Calculated properties

Formula  System  Theory  Result
transition state (TS) for gas-phase formation of W(OSi(OSiH$_{3}$)$_{3}$)Cl$_{4}$ and CH$_{3}$Cl from WCl$_{5}$ and Si(OCH$_{3}$)(OSiH$_{3}$)$_{3}$  doublet path, step 1 of 2; second reactant: a molecular model of a methoxy group; surface modeled: silica  ωB97X-D3(BJ)  C–Cl distance (bond formed in the reaction) 3.47 Å; Mayer bond order for the carbon–chlorine bond established in the course of the reaction 0.00
gaseous ClCN⁺  doublet, cation of: cyanogen chloride  ωB97X-D3(BJ)  C–Cl interatomic distance 1.557 Å; C–N interatomic distance 1.200 Å; angle subtended at C by Cl and N 180 deg
gaseous CCl  -  PBE0-D3(BJ)  C-Cl bond length (central atom to ligand) 1.644 Å; IAO atomic charge at the C centre -0.22 e; net Bader charge on the C center 0.16 e
vapor-phase conversion of GeCl$_{4}$ and CH$_{3}$ into GeCl$_{3}$ and CH$_{3}$Cl by an abstraction mechanism  -  ωB97X-D3(BJ)  C-Cl distance (new bond, second product) 1.77 Å; C–Cl Mayer bond order in the second product (new bond) 0.97; Hirshfeld (stockholder) charge on the second product's C atom -0.08 e